According to harmonic phonons in HSE06 (as a correction to r2SCAN's), cubic Li16O7 (Fm-3m, no. 225) (element: O) has a HSE06-calculated single-axis √⟨u²⟩ of O at T = 0 K of 0.0565 Å and a HSE06-calculated single-axis √⟨u²⟩ of O at T = 298 K of 0.077 Å.